First-principles data

- orthorhombic NbSn (010) (Cmcm), 10.2 Å slab: MS-B86bl (remark: doubtful: it includes the strain energy of another functional's geometry) surface energy σ 1.18 J/m^2
- rhombohedral Mg₄RhPd₂Au (11-20) (R-3m), 11.1 Å slab: rev-vdW-DF2 (remark: doubtful: it includes the strain energy of another functional's geometry) surface energy σ 1.28 J/m^2
- monoclinic MnAuO₃ (P2₁/m): PET-OMat-S (machine-learned potential) (remark: not the ground state) G_VRH 36.28 GPa, Hill-averaged Young's modulus 93.01 GPa, Poisson's ratio (Hill) 0.282, v_L (polycrystal) 4.056 km s⁻¹, v_t (polycrystal) 2.235 km s⁻¹, θ_D^el 309.8 K
- NbSi (P213), neutral H interstitial, 32-atom cell, Si-rich: HSE06 (remark: doubtful: it includes the strain energy of another functional's geometry) defect formation energy -0.32 eV
- M-type LuTaO4 (C2/c), Te substituting for Lu, 1 in 4: HISS theoretical largest spacing between adjacent energy levels near the Fermi level 3.346 eV, theoretical energy of the lowest unoccupied state relative to the highest occupied state 1.354 eV, total magnetization of the cell 1 Bohr magnetons, maximum atom-resolved spin moment 0.253 Bohr magnetons
- TiPdAl (P63/mmc), (10-10) surface, 11.5 Å film: HSE06 (remark: doubtful: it includes the strain energy of another functional's geometry) surface energy σ 2.11 J/m^2
- trigonal Fe₂Co₃Pd₃ (P3m1), lithium-for-palladium substitution (next to 6 Co and 6 Pd), 16.7% Li substitution: PBEsol a-axis length 2.626 Å, length of lattice vector c 16.56 Å, avg. dopant–NN distance (12 neighbors) 2.633 Å, relative change in volume per atom -0.743 %
- orthorhombic PbN₃Br (Pnma): r2SCAN+rVV10 conduction-band effective mass 0.58 m₀
- Sr₂CaI₆, selenium-for-iodine substitution (next to 2 Ca and 1 Sr) in a sheet, substitution level 1/18: HSE06 a-axis length 4.783 Å, lattice parameter b 24.34 Å, z_max − z_min of the atomic positions 3.685 Å, avg. dopant–NN distance (3 neighbors) 2.977 Å, per-atom area change ΔA/A_0 0.256 %
- tetragonal Ti₄RhCo (P4/mmm): r2SCAN (remark: doubtful) maximum atom-resolved spin moment 1.226 Bohr magnetons
- LiCrSe2, (11-20) film, about 7 Å thick ({110} on the underlying cubic axes): EV93 total magnetic moment per atom 0.75 Bohr magnetons per atom
- orthorhombic TaNbW₁₄ (Cmmm), neutral tungsten monovacancy (site 3 of 6), 32-site supercell, all Δμ = 0 relative to the elemental phases: HSE06 (remark: doubtful: it includes the strain energy of another functional's geometry) defect formation energy 4.31 eV
- cubic Ni₆Zn₂C (111) (Fm-3m), 12.5 Å slab: r2SCAN+rVV10 workfunction 5.31 eV
- AgSe2O5 (P-1), neutral Cu interstitial, 32-atom cell: PBEsol+D3(BJ) (remark: doubtful: a label or description may not fit the structure that was computed) total magnetization of the cell 0.992 Bohr magnetons, maximum atom-resolved spin moment 0.435 Bohr magnetons
- trigonal Pd₂SnSe₃ (P-3), neutral palladium monovacancy (next to 4 Se and 2 Sn), cell size N_atoms = 36: r2SCAN average nearest-neighbor outward relaxation at the defect site -0.351 Å, greatest distance moved by any host atom 1.080 Å
- ZnSiO3 (R3m), (11-20) surface, 11.0 Å film: optPBE-vdW E_vac − E_VBM 7.10 eV